CsNbO2F2 (space group Amm2) was studied in G0W0 with the Bethe-Salpeter equation (from r²SCAN), where its energy of the lowest direct exciton by G0W0 and the Bethe-Salpeter equation equals 4.20 eV and its calculated binding energy of the exciton that the optical gap counts equals 1.64 eV.

Within r2SCAN meta-GGA, Ra₂NiPdH₆ (space group #139) is found to have a calculated band gap of 0.62 eV.